monoclinic HfO2 in P21/c, W on the Hf site (WHf), M_tot = 2 μ_B at q = -2, M_tot = 1 μ_B at q = -3, metastable state at q = -3
functional: r2SCAN
remark: one charge is never the lowest (negative U); the same atoms are lower as another defect; one charge would lose its carrier to a band; one vibration describes it poorly; from an extrapolated curve; such values missed their lab check
Huang–Rhys factor S for relaxation in charge state -3 from the geometry of charge state -2: 34

beta-Si3N4 in P63/m, H–C defect pair (H_i–C_Si), M_tot = 0 μ_B at q = -1, M_tot = 1 μ_B at q = -2
functional: HSE06
remark: it has rearranged away from the named sites; one charge is never the lowest (negative U); one vibration describes it poorly; such values missed their lab check
Huang–Rhys factor S for relaxation in charge state -1 from the geometry of charge state -2: 22
effective phonon energy ħΩ in charge state -1, along the -1/-2 configuration coordinate: 91 meV
effective phonon energy ħΩ in charge state -2, along the -1/-2 configuration coordinate: 47 meV
spectral width of the emission at T = 0 K (h⁺ capture, initial q = -2): 0.53 eV

alpha-quartz SiO2 in P3221, interstitial K, net spin 0 μB at charge +1 and 1 μB at charge 0
functional: DD-r2SCAN
remark: one charge is never the lowest (negative U); one vibration describes it poorly; such values missed their lab check
Huang–Rhys factor S for relaxation in charge state +1 from the geometry of charge state 0: 160
effective phonon energy ħΩ in charge state +1, along the +1/0 configuration coordinate: 21 meV
effective phonon energy ħΩ in charge state 0, along the +1/0 configuration coordinate: 24 meV
spectral width of the emission at T = 0 K (h⁺ capture, initial q = 0): 0.67 eV

Si-I, H–Fe defect pair (H_i–Fe_i), M_tot = 2 μ_B at q = +1, M_tot = 3 μ_B at q = 0, metastable state at q = 0
functional: r2SCAN
remark: one vibration describes it poorly; from an extrapolated curve; such values missed their lab check
Huang–Rhys factor S for relaxation in charge state 0 from the geometry of charge state +1: 8.4

corundum (Al2O3), Ru on the Al site (RuAl), M_tot = 2 μ_B at q = -3, M_tot = 1 μ_B at q = -4, metastable state at q = -3
functional: r2SCAN
remark: one charge is never the lowest (negative U); an unsure charge correction; one vibration describes it poorly; such values missed their lab check
Huang–Rhys factor S for relaxation in charge state -3 from the geometry of charge state -4: 65
effective phonon energy ħΩ in charge state -3, along the -3/-4 configuration coordinate: 40 meV
effective phonon energy ħΩ in charge state -4, along the -3/-4 configuration coordinate: 47 meV
spectral width of the emission at T = 0 K (h⁺ capture, initial q = -4): 0.55 eV